Simulation summary

HISS+SOC gives HfCu4Zn (F-43m) a bulk modulus of 137 GPa.
r2SCAN gives InCu3Au2 (P-6m2, #187) (constrained to the Au2Ag3In lattice) a computed VBM–CBM gap of 0.00 eV.
HSE06 gives scheelite-type VYO4 (-3% isotropic strain within the (100) plane) a computed VBM–CBM gap of 4.22 eV. In the lab, unstrained VYO4 (I41/amd) shows an optical gap of 4.0 eV (approximate absorption edge).
r2SCAN predicts that zincblende AlP (-0.5% isotropic strain within the (110) plane) has a V/N of 20.3 Å³/atom.
PBEsol gives Zn3BeS4 (P-43m, #215) an electron band mass of 0.23 m₀.
PET-OMat-S (machine-learned potential) gives Pt2PdSb2 (R-3m, #166) a C44 of 35.45 GPa, a ν_H of 0.405, an isotropic aggregate V_P of 3.490 km s⁻¹, a polycrystalline transverse sound velocity of 1.397 km s⁻¹ and a Debye temperature from elastic constants of 172.3 K.
PBEsol gives ZnBa2NAs (P21/m, #11) a V/N of 25.2 Å³/atom.
r2SCAN predicts that AlHg2CuS4 (I-4, #82) has a hole effective mass m_h* harmonically averaged over directions of 0.300 m₀.
PBEsol predicts that Mn8B3C (P422, #89) has a bulk modulus of 355 GPa.
PBEsol gives ScAl3N4 (Amm2) (at 8 GPa) a V/N of 11.0 Å³/atom.
r2SCAN gives InAu2Ni (P4/mmm, #123) an intrinsic resistivity at 300 K of 18.5 μΩ-cm.
r2SCAN gives Cu2PtZr (P4/mmm, #123) a heat of formation of -0.32 eV/atom.
CAM-B3LYP predicts that MgCaSrSe3 (C2/c, #15) has a computed VBM–CBM gap of 5.82 eV.
DD-RSH-CAM gives LiCuAl2S4 (I-4) (on the lattice of LiCuAl2Se4) a computed direct band gap of 4.205 eV.
PBEsol predicts that V2Ti2GeSi (P4mm, #99) has a mean density of states in a window of roughly ±0.2 eV centred on E_F of 0.558 states/eV per atom, a C11 of 188.8 GPa, a C12 of 205.6 GPa, a C13 of 92.61 GPa, a C33 of 352.4 GPa and a C44 of 95.98 GPa.
HISS gives Rh2TiGe (I4/mmm, #139) a V/N of 13.7 Å³/atom.